Simulation summary

a search for surface states (r2SCAN) gives indium(III) phosphate (#62) (remark: may differ on a face or cut of like energy) a calculated energy range of the band gap covered by surface states of 0.45 eV, a calculated band gap narrowing due to occupied surface states of 0.45 eV and a calculated extent of unoccupied surface states into the band gap of 0.00 eV. r2SCAN+rVV10 gives ReCo3Ag4Te16(120) (#2) a surface energy of 0.59 J/m². r2SCAN+rVV10 gives RbNb16Si4Te16 (P4/m) an area-weighted mean surface energy from the Wulff construction of 0.19 J/m², a largest {hkl} Wulff area fraction of 68 %, a Wulff shape flatness of 1, an elongation of the crystal's equilibrium form of 8.93, a sphericity Ψ of the equilibrium particle shape of 0.60 and an E_f of a 5 nm nanoparticle of -0.676 eV/atom. r2SCAN meta-GGA predicts that Nb5Cs2O8 (#123) has a density of 6.13 g/cm³, a formation energy with respect to competing phases of 105 meV/atom, a cohesion energy of 6.06 eV/atom and a DOS(E_F) of 0.21 per eV per atom. r2SCAN meta-GGA gives the (110) surface of Ni8Ru (I4/mmm) a surface energy of 2.54 J/m². r2SCAN meta-GGA gives WEr4N4(111) (#129) a surface energy of 1.65 J/m². HSE06+D3 predicts that beta-gallium(II) selenide has a formation energy of -0.67 eV/atom. As measured, GaSe (phase not stated) has a formation enthalpy of -145 kJ/mol (single crystal, 298.15 K, combustion and synthesis calorimetry). r2SCAN+D4 gives copper ditelluride (#164) a net magnetic moment μ of 0.00 Bohr magnetons per atom. BEEF-vdW, on RPBE's structures predicts that TiAl3-type Pt3Ta(112) (slab: large) has an energy of adsorption E_ad of carbon at the BEEF-vdW level of 2.43 eV, an energy of adsorption E_ad of oxygen at the BEEF-vdW level of -1.04 eV and a ΔE_C* − ΔE_O* from BEEF-vdW of 3.47 eV. HSE06 hybrid DFT predicts that vanadium oxyphosphate (#85) has a calculated E_gap of 3.63 eV. the RPA on parting layers (on PBEsol's orbitals, with r2SCAN+rVV10's spacing and relaxation) predicts that MgSnO4H2 (#6) has a RPA interlayer binding energy of 77.9 meV/Å^2. r2SCAN meta-GGA predicts that Ga2ZrGe (#63) has a rigidity modulus of 77 GPa and a Young's modulus (Y) of 187 GPa.